{"compound": "SnSiO₄(0 1 0) surface", "space_group": "Cmmm", "system": "thickness t = 12.9 Å", "method": "PBE+D3", "CBM depth below vacuum [eV]": 6.20}
{"compound": "SiGe(112̄0) surface", "space_group": "P3̄m1", "system": "d_slab = 11.9 Å, hydrogen termination", "method": "DFT (PBE)", "CBM depth below vacuum [eV]": 3.52}
{"compound": "BiSb₃Se₄Te₂", "space_group": "Pm", "system": "2D sheet, 2 layers thick", "method": "PBE+D3(BJ)", "CBM depth below vacuum [eV]": 4.67}
{"compound": "ZnS (zinc sulfide)", "space_group": "P4₂/mnm", "system": "(0 0 1) surface plane, thickness t = 15.2 Å", "method": "PBE+D3(BJ)", "CBM depth below vacuum [eV]": 3.63, "measured": "ZnS (phase not stated): electron affinity = 3.9 eV (300 K)"}
{"compound": "GaAlO₃(112̄0) surface", "space_group": "R3c", "system": "thickness t = 7.3 Å", "method": "DFT (PBEsol)", "CBM depth below vacuum [eV]": 4.77}
{"compound": "InAlAsSb(112̄0) surface", "space_group": "R3m", "system": "thickness t = 8.7 Å", "method": "DFT (PBE)", "CBM depth below vacuum [eV]": 3.98}
{"compound": "Cd₂SeTe(112̄0) surface", "space_group": "R3m", "system": "thickness t = 6.7 Å", "method": "DFT (PBEsol)", "CBM depth below vacuum [eV]": 4.00}
{"compound": "YTaO₄ (yttrium tantalate)", "space_group": "P2₁", "system": "(1 0 0) surface plane, thickness t = 10.3 Å", "method": "HSE06@PBE", "CBM depth below vacuum [eV]": 3.05}
{"compound": "As₄Se₃S₃", "system": "2D sheet", "method": "DFT (PBEsol)", "remark": "doubtful", "CBM depth below vacuum [eV]": 3.34}
{"compound": "InGaSe₂", "space_group": "P3̄m1", "system": "2D sheet, 4 layers thick", "method": "PBE+D3(BJ)", "CBM depth below vacuum [eV]": 4.72}
{"compound": "BiSbSeTe₂", "space_group": "C2/m", "system": "2D sheet, 1L", "method": "r2SCAN+D4", "CBM depth below vacuum [eV]": 4.35}
{"compound": "CrCl₃ (chromium(III) chloride)", "system": "2D sheet", "method": "DFT (PBEsol)", "CBM depth below vacuum [eV]": 4.70}
{"compound": "MoW₂S₃Se₃", "system": "2D sheet", "method": "BLYP", "remark": "doubtful", "CBM depth below vacuum [eV]": 4.34}
{"compound": "Sc₂InN₃", "system": "(001)-oriented film, t_film ≈ 10 Å, surface ∥ parent {110}_cubic", "method": "hybrid DFT (HSE06)", "CBM depth below vacuum [eV]": 2.57}
{"compound": "Ge2N2O", "space_group": "Cmc21", "system": "(010) surface, 8.8 Å film", "method": "DFT (PBEsol)", "CBM depth below vacuum [eV]": 4.90}
{"compound": "AcN", "space_group": "P63mc", "system": "(10-10) surface, 11.0 Å film", "method": "DFT (r2SCAN)", "CBM depth below vacuum [eV]": 1.60}
{"compound": "Hf₃S₄Se₂", "space_group": "Cm", "system": "2D sheet, 2 layers thick", "method": "DFT (PBEsol)", "CBM depth below vacuum [eV]": 5.20}
{"compound": "tetragonal hafnium oxide(1 0 0) surface", "system": "thickness t = 10.8 Å", "method": "HSE06@PBE", "CBM depth below vacuum [eV]": 1.54, "measured": "HfO2 (phase not stated): electron affinity = 2.7 eV"}
{"compound": "AlAs (aluminum arsenide)", "system": "(110)-oriented film, t ≈ 14 Å, outermost As atoms replaced with Sb", "method": "DFT (PBEsol)", "CBM depth below vacuum [eV]": 4.53}
{"compound": "SnGe₂SeTe₂(112̄0) surface", "space_group": "P3m1", "system": "thickness t = 6.3 Å", "method": "HSE06@PBE", "CBM depth below vacuum [eV]": 4.09}
{"compound": "TiSn3S7Se", "system": "sheet", "method": "DFT (r2SCAN)", "CBM depth below vacuum [eV]": 6.01}
{"compound": "Ga₂AlP₂As(112̄0) surface", "space_group": "P3m1", "system": "thickness t = 5.9 Å", "method": "DFT (r2SCAN)", "CBM depth below vacuum [eV]": 5.02}
{"compound": "zinc-blende gallium antimonide(1 1 0) surface", "system": "thickness t = 8.6 Å", "method": "DFT-LDA", "CBM depth below vacuum [eV]": 4.25, "measured": "electron affinity = 4.06 eV (single crystal, (110) face, photoelectric threshold minus gap)"}
{"compound": "MgZnSe₂(112̄0) surface", "space_group": "R3m", "system": "thickness t = 4.0 Å", "method": "HSE06@PBE", "CBM depth below vacuum [eV]": 2.99}